{"formula": "4H-SiC(0001):H (1 ML H on the top Si layer) after substitution of 12.2 H nm⁻² by I", "case": "A = 0.98 nm² per surface cell", "xc": "r2SCAN+rVV10", "remark": "a rebuilt layer, which a real surface needn't reach; on the hexagonally stacked one of this polytype's two terraces", "mean Bader charge before the modification (surface Si bonded to 1 I of the added atoms) [e]": 2.87, "mean Bader charge after the modification (surface Si bonded to 1 I of the added atoms) [e]": 2.71, "mean length of the intact back bonds to C before the modification (surface Si bonded to 1 I of the added atoms) [Å]": 1.879, "mean length of the intact back bonds to C after the modification (surface Si bonded to 1 I of the added atoms) [Å]": 1.837}
{"formula": "O adsorbed at 18.8 per nm² on Ge(100)-(2×1) with one H terminating each dimer atom", "case": "A = 1.28 nm² per surface cell", "xc": "r2SCAN+rVV10", "remark": "a rebuilt layer, which a real surface needn't reach", "mean Bader charge before the modification (lifted surface Ge bonded to 4 O of the added atoms) [e]": 0.31, "mean Bader charge after the modification (lifted surface Ge bonded to 4 O of the added atoms) [e]": 2.54}